Simulation summary

FeMnB3 (Cmcm, no. 63), (131) slab by RPBE (remark: on (131), next to B and Mn) => dissociative chemisorption energy of N2 with fragments on neighbouring sites at the RPBE level -0.24 eV
CaIrAl4Si2 (P4/mmm), (102) surface by RPBE (remark: on (102), next to Al, Ca and Si) => dissociative chemisorption energy of N2 with fragments on neighbouring sites at the RPBE level -0.49 eV
GaPtTm (Pnma, no. 62), (210) slab by RPBE (remark: on (210), next to Ga, Pt and Tm) => dissociative chemisorption energy of N2 with fragments on neighbouring sites at the RPBE level 0.20 eV